Simulation summary

compound & case & method & remark & electric quadrupole coupling constant C_Q of the O-17 nucleus [MHz] \\
\hline
a-InGaZnO$_{4}$ & O atom (bonded to 1 In, 1 Ga and 2 Zn; 2.86 Å from the defect) at an O vacancy (charge 0; the missing O was bonded to 1 In and 2 Ga; nearest metals Ga at 1.9 Å, In at 2.2 Å, Ga at 3.0 Å, In at 3.0 Å and Zn at 3.5 Å) & HSE06 on r²SCAN geometries & such values missed their lab check; a learned potential made the glass; includes a lasting rearrangement of the glass & -3.49 \\